First-principles data

As2Se5 (space group Fdd2) by r2SCAN+rVV10 -> density 4.22 g/cm³, energy above competing phases 56 meV/atom, cohesive energy 2.85 eV/atom [experiment: As2Se5 (amorphous, glass): density = 4.53 g/cm³]
CsGe7P15 (space group R3m) by HSE06 -> calculated band gap 1.38 eV
rhombohedral ordered Hf0.5Ti0.5N (space group No. 166), spin-orbit: if heavy by derived from Eliashberg theory (on r2SCAN's linear response, with PBEsol's spin-orbit correction) -> depairing current density without defects 143 MA/cm²
(0001)-oriented hexagonal WZnN2 surface (space group No. 194) by r²SCAN (remark: may be polar) -> surface energy 1.86 J/m²
CdMnIn4O8 (space group F-43m) by r2SCAN+U -> calculated band gap 1.25 eV
tetragonal SnFeIr2 (space group No. 123) by r²SCAN -> largest atomic moment 3.39 μB, magnetisation 0.00 T, size of the spin polarisation at Fermi level 0.00 %, lead of parallel spins over the best other order -69 meV per magnetic atom
tetragonal Be3MgSe4 (space group No. 121) by DD-RSH-CAM with spin-orbit coupling -> calculated band gap 3.91 eV
Re6RuPt (space group P-6m2) by r²SCAN -> energy of formation -0.15 eV per atom
cubic Zn13Ba (space group No. 226) by r²SCAN -> volume 16.2 Å³ per atom
rhombohedral V7Nb2Ta2Ge (space group No. 166) by r²SCAN -> plasma energy in r2SCAN 2.64 eV, resistivity at 300 K of a square wire 8 nm wide in r2SCAN 140.1 μΩ cm, phonon-limited resistivity at 77 K by Ziman's formula in r2SCAN 21.64 μΩ cm, Drude lifetime of the electrons at 300 K in r2SCAN 4.3 fs, rise of the phonon-limited resistivity with temperature at 300 K in r2SCAN 0.373 % per K, ratio of the highest to the lowest resistivity by direction in r2SCAN 2.94
monoclinic Mg5CuO6 (space group No. 12) by HSE06 -> free path beyond which half of the heat is carried at 300 K by the Boltzmann equation in HSE06 51.9 nm, share of the heat-carrying phonons' scattering that is by four-phonon collisions at 300 K by the Boltzmann equation in HSE06 7.2 %
hexagonal Ni4ZnO8 (space group No. 186) by r2SCAN+U -> density 5.74 g/cm³
tetragonal Mn2BaTe6 (space group No. 139) by r2SCAN+rVV10 -> width of the clear window above the lowest plasmon 0.00 eV, width of the hyperbolic range of photon energy 1.99 eV, chroma C* 26, lightness L* 74, redness a* 21, yellowness b* 15
triclinic Al3Cs3OSe4S (space group No. 2), temperature: 300 by Boltzmann equation in the hybrid HSE06 -> mean lattice thermal conductivity at 300 K by the Boltzmann equation in HSE06 0.34 W/(m K), lattice thermal conductivity in its worst direction at 300 K by the Boltzmann equation in HSE06 0.15 W/(m K), ratio of the best direction's lattice thermal conductivity to the worst's at 300 K by the Boltzmann equation in HSE06 4.53, mean width of the phonons, as a share of their frequency, at 300 K by the Boltzmann equation in HSE06 7.90 %, share of the lattice thermal conductivity that is tunnelling between modes at 300 K by the Boltzmann equation in HSE06 46.00 %
cubic DyS (space group No. 225) by r²SCAN -> density 7.76 g/cm³, states at Fermi level 0.42 per eV per atom
rhombohedral AlCdSbTe (space group No. 160) by HSE06 -> calculated least direct gap 1.70 eV, density 5.05 g/cm³, energy above competing phases 21 meV/atom
(111)-oriented cubic Sn17Hg2 surface (space group No. 227) by r2SCAN+rVV10 -> surface energy 0.54 J/m²
La2SnS4 (space group I-42d) by r2SCAN+rVV10 -> volume 23.8 Å³ per atom
ZnInAlO4 (space group Cmcm) by r²SCAN -> calculated least direct gap 2.38 eV
(11-20)-oriented rhombohedral AlGa2Ni4Mn surface (space group No. 166) by r²SCAN -> surface energy 1.59 J/m²
(211)-oriented cubic Ti2CdBaO6 surface (space group No. 225) by r²SCAN -> ionization potential 6.30 eV
hexagonal Sc2SbTe (space group No. 194), spin-orbit: if heavy by Eliashberg theory (on r2SCAN's linear response, with PBEsol's spin-orbit correction) -> superconducting temperature by isotropic Eliashberg theory in r2SCAN, with any correction for spin-orbit coupling 0.0 K, superconducting temperature by anisotropic Eliashberg theory in r2SCAN, with any correction for spin-orbit coupling 0.0 K, electron-phonon coupling λ in r2SCAN, with any correction for spin-orbit coupling 0.27, logarithmic mean energy of the phonons that couple in r2SCAN, with any correction for spin-orbit coupling 17.5 meV, Sommerfeld coefficient γ in r2SCAN, with any correction for spin-orbit coupling 7.99 mJ/(mol K²), product of λ and the phonons' mean square energy 115 meV²
monoclinic ordered BeGeAs1.5P0.5 (space group No. 5) by r²SCAN -> density 4.54 g/cm³, energy above competing phases 3 meV/atom, cohesive energy 3.68 eV/atom
(11-2)-oriented monoclinic CoCrB2O6 surface (space group No. 13) by r2SCAN+U -> surface energy 1.13 J/m²
orthorhombic Pt2ZnO5 (space group No. 31) by PBEsol -> density 10.28 g/cm³, energy above competing phases 15 meV/atom
pyrochlore Zr2Y2O7 by r²SCAN -> shear modulus 97 GPa, Young's modulus 245 GPa
monoclinic Ga6Sr5O14 (space group No. 14) by r²SCAN -> net moment 0.00 μB per atom
hexagonal RhCuO2 (space group No. 194), temperature: 300 by r2SCAN+U -> lattice thermal conductivity along c at 300 K by the Boltzmann equation in r2SCAN+U 78.65 W/(m K)
triclinic Sc2NiLi6O7 (space group No. 2) by r2SCAN+rVV10 -> volume 10.1 Å³ per atom
(11-20)-oriented rhombohedral Ga9Cu37Si6 surface (space group No. 160) by r²SCAN -> work function 4.73 eV
monoclinic AlInTe3 (space group No. 9) by r2SCANh (remark: without LO-TO splitting) -> top optical phonon 341 cm⁻¹
orthorhombic WO2 (space group No. 62) by r2SCAN+U -> share of the heat-carrying phonons' scattering that is by four-phonon collisions at 300 K by the Boltzmann equation in r2SCAN+U 1.4 %